DFT results

compound & symmetry & case & method & remark & isotropic hyperfine coupling constant a$_{iso}$ for ¹¹⁵In [MHz] & b(¹¹⁵In) (A∥ = a + 2b) [MHz] \\
\hline
bixbyite In$_2$O$_3$ & Ia$\bar{3}$ & tin at the indium position next to magnesium at the indium position, charge +1, spin 1/2, on the In site with 6 O at a mean 2.18 Å and the In site with 6 O at a mean 2.19 Å, about C1 symmetry, nucleus: In with 6 O at 2.16 to 2.29 Å, 2.29 Å from the atom with the most spin & PBEsol on HSE06 geometries & the isotropic part lacks core polarization & -63.5 & -1.74 \\